Simulation summary

c-Si, Fe–B defect pair (Fe_i–B_Si), charge +1, spin 2, about Cs symmetry, nucleus: Si with 1 B at 2.17 Å, 3 Si at 2.37 to 2.47 Å and 1 Fe at 2.54 Å, 2.54 Å from the atom with the most spin, mean of 2 alike by hybrid DFT (HSE06) (remark: the isotropic part lacks core polarization) -> smallest-magnitude principal value of the ²⁹Si hyperfine tensor -2.63 MHz, intermediate-magnitude principal value of the ²⁹Si hyperfine tensor -2.78 MHz, silicon-29 hyperfine interaction along the principal axis of strongest coupling -9.29 MHz
4H-SiC [P63mc], O–vacancy defect pair (O_i–v_Si), 4H polytype, charge -1, spin 1/2, on the hexagonal site of Si, about Cs symmetry, nucleus: Si with 4 C at 1.84 to 1.90 Å, 1.84 Å from the atom with the most spin by hybrid DFT (HSE06) (remark: the isotropic part lacks core polarization) -> smallest-magnitude principal value of the ²⁹Si hyperfine tensor 29.1 MHz, intermediate-magnitude principal value of the ²⁹Si hyperfine tensor 29.1 MHz, silicon-29 hyperfine interaction along the principal axis of strongest coupling 30.7 MHz